Simulation summary

We ran r2SCAN+rVV10 on ReIn₆Se₇ (space group P1, No. 1) (far configuration) (remark: doubtful: the cell, or its vacuum, may be too small for this result) and found that its pair interaction energy (negative = attractive) is -0.136 eV.
We ran GGA-PBEsol on a neutral N interstitial in NbMoN2 (space group Pmma) (32-atom cell, from the pure elements) and found that its defect formation enthalpy ΔH_f is 2.86 eV.
When a (110) slab of InZnPtZr (≈9 Å thick, In → Sn substitution at the outermost In sites) is calculated with GGA-PBEsol (remark: doubtful), the near-Fermi-level density of states (DOS, window half-width ≈ 0.2 eV) is 0.241 states/eV per atom.
When Ti₂As (space group P31m, No. 157) is calculated with r²SCAN, the lattice parameter a is 6.793 angstrom and the c-axis lattice parameter is 3.595 angstrom.
When the (100) face of CuBaGe₃ (space group I4mm, No. 107) (d_slab = 4.5 Å) is calculated with r²SCAN, the near-Fermi-level density of states (DOS, window half-width ≈ 0.2 eV) is 0.567 states/eV per atom.
When the (11-20) face of Al₂Pd₄Mg₃ (space group P-3m1, No. 164) (d_slab = 8.7 Å) is calculated with r²SCAN, the average nearest-neighbour interatomic distance is 2.593 angstrom, the z_max − z_min of the slab's atomic positions is 7.240 angstrom and the shortest nearest-neighbor distance is 2.519 angstrom.
We ran GGA-PBEsol on the (100) surface of CaIr2In7 (space group I4/mmm) (6.8 Å film) (remark: doubtful) and found that its near-Fermi-level density of states (DOS, window half-width ≈ 0.2 eV) is 0.660 states/eV per atom.
When CaMgPt2Al (space group I-4m2) is calculated with PET-OMat-S (machine-learned potential), the elastic stiffness coefficient c44 is 27.71 GPa, the Poisson's ratio ν_H in the Hill approximation is 0.356, the v_L (polycrystal) is 3.928 km s⁻¹, the transverse sound velocity v_t of the polycrystalline aggregate is 1.860 km s⁻¹ and the elastic-constant Debye temperature T_D is 229.9 K.
We ran r2SCAN+SOC on ZrSbSe (space group C2/m, No. 12) and found that its near-Fermi-level density of states (DOS, window half-width ≈ 0.4 eV) is 0.204 states/eV per atom.
When a (10-10) slab of CoScGe (≈11-Å-thick layer with the outermost Sc substituted by Ti, indices in the ordered crystal's lattice basis) is calculated with LDA (remark: doubtful), the work function is 4.06 eV.
When BiCaO₂Cl (space group P2₁/m, No. 11) is calculated with r²SCAN, the computed smallest direct gap is 4.293 eV.
We ran HSE on the (100) surface of PdPtGe (space group I-4m2) (6.0 Å film) and found that its near-Fermi-level density of states (DOS, window half-width ≈ 0.2 eV) is 0.239 states/eV per atom.
When the (110) surface of NaSrAs (space group F-43m) (12.6 Å film) is calculated with r²SCAN, the ionization potential (IP) is 3.67 eV.
When the (11-20) face of Cu₂PdSc₄Mg (space group R-3m, No. 166) (d_slab = 9.3 Å) is calculated with r2SCAN+D3(BJ), the near-Fermi-level density of states (DOS, window half-width ≈ 0.2 eV) is 0.859 states/eV per atom.
We ran GGA-PBEsol on a (11-20) slab of Sn₂Zn₂LaMg₂ (≈9-Å-thick layer with the outermost Mg substituted by Li, indices in the ordered crystal's lattice basis) and found that its computed electronic band gap is 0.00 eV.
When Hf substituting for Zr (14-fold site) in Zr5Si3 (space group Fmmm) (1 in 20) is calculated with TM, the near-Fermi-level density of states (DOS, window half-width ≈ 0.4 eV) is 0.960 states/eV per atom.
We ran r²SCAN on the neutral calcium self-interstitial in AlRh₃Ca₂Si₄ (space group P-4m2, No. 115) (relative to the pure elements, supercell of 30 atoms) and found that its defect formation enthalpy ΔH_f is 3.02 eV.
We ran GGA-PBEsol on the (100) surface of BaCdAsF (space group P4/nmm) (8.8 Å film) and found that its specific surface energy is 0.66 J m⁻².
In experiments on Rb2CrCl4 (I4/mmm), the ordered moment is 3.8 μB (K2NiF4 type, for Cr, 4.3 K, neutron scattering). When dirubidium chromium tetrachloride (Rb₂CrCl₄) (space group I4/mmm, No. 139) is calculated with r2SCAN+rVV10, the near-Fermi-level density of states (DOS, window half-width ≈ 0.2 eV) is 0.115 states/eV per atom, the degree of spin polarisation around E_F is 100 % and the largest on-site spin moment is 3.646 Bohr magnetons.
When AlCoFe₄ (space group P4/mmm, No. 123) is calculated with PBEsol+DMFT, the max. long-lived d moment (PM state) is 2.319 Bohr magnetons and the largest instantaneous d-shell magnetic moment is 2.630 Bohr magnetons.
We ran r2SCAN+rVV10+SOC on substitutional nickel on the aluminum site (13-fold site) in Al₄PdIr₂La (space group R-3m, No. 166) (1 out of 16) and found that its near-Fermi-level density of states (DOS, window half-width ≈ 0.4 eV) is 0.414 states/eV per atom.
We ran PET-OMat-S (machine-learned potential) on the (10-10) face of InNi₂Mg (space group P6₃/mmc, No. 194) (d_slab = 3.7 Å) and found that its specific surface energy is 1.46 J m⁻².
When the (10-10) face of Sn₃Mg₆Sr₂ (space group P-62m, No. 189) (d_slab = 7.5 Å) is calculated with r²SCAN, the average nearest-neighbour interatomic distance is 2.988 angstrom, the z_max − z_min of the slab's atomic positions is 5.754 angstrom and the shortest nearest-neighbor distance is 2.838 angstrom.
When the (100) surface of MoCr3Rh4 (space group I4/mmm) (5.6 Å film) is calculated with LDA (remark: not the ground state; doubtful), the total magnetic moment per atom is 0.47 Bohr magnetons per atom.
When AlCu₂S₃ (space group Cm, No. 8) is calculated with BEEF-vdW, the near-Fermi-level density of states (DOS, window half-width ≈ 0.4 eV) is 0.550 states/eV per atom.
When the (001) face of CuAg (space group P4/nmm, No. 129) (d_slab = 14.0 Å) is calculated with GGA-PBEsol, the work function is 4.42 eV.
When Rh substituting for Co in Ir7Co (space group Fm-3m) (1 in 4) is calculated with LDA (remark: doubtful), the total spin moment m_s of the cell is 2.347 Bohr magnetons.
When the neutral tellurium self-interstitial in La₄AsTe₇ (space group P-4m2, No. 115) (relative to the pure elements, supercell of 24 atoms) is calculated with r²SCAN, the defect formation enthalpy ΔH_f is 3.66 eV.
When FePd4Co2Pt2 (space group C2/m) is calculated with GGA-PBEsol, the near-Fermi-level density of states (DOS, window half-width ≈ 0.4 eV) is 1.085 states/eV per atom, the degree of spin polarisation around E_F is -52.13 %, the largest on-site spin moment is 3.105 Bohr magnetons and the ΔE_mix vs. C2/m FePd₄Pt₄ and C2/m FePd₄Co₄ is 5.340 meV per atom.
We ran r²SCAN on the (11-20) face of Ni₂HfAs₂ (space group P-3m1, No. 164) (d_slab = 3.9 Å) and found that its average nearest-neighbour interatomic distance is 2.379 angstrom, its z_max − z_min of the slab's atomic positions is 2.519 angstrom and its shortest nearest-neighbor distance is 2.321 angstrom.
We ran MS-B86bl on Li substituting for Ag in RhAgF6 (space group R-3) (1 in 4) (remark: doubtful: it includes the strain energy of another functional's geometry) and found that its ΔE_sub is -3.58 eV.
We ran vdW-DF-cx on a (100) slab of Ta₂ZrHfSi₂ (thickness t ≈ 8 Å) and found that its near-Fermi-level density of states (DOS, window half-width ≈ 0.2 eV) is 1.013 states/eV per atom.